Simulation summary

Formula	System	Method	Remark	Binding energy of the reactant to the surface (negative if bound) [eV]	Reaction energy from separated reactants to separated products [eV]	Reaction energy from isolated reactants to adsorbed products (before desorption) [eV]	Energy of desorption of the volatile reaction product [eV]
hydroxylated α-cristobalite SiO2(101) (single silanols, 4.9 OH/nm²)	reaction O-InMe2* + MeOH → O-InMe(OMe)* + CH4 (co-reactant's ligand exchange; following O-H* + InMe3 → O-InMe2* + CH4; the grafted In is bonded to one O and one OH of the surface), lateral cell size 1.63 nm²	RPBE//r2SCAN+rVV10	not checked against measurements	-0.36	-0.86	-0.76	-0.11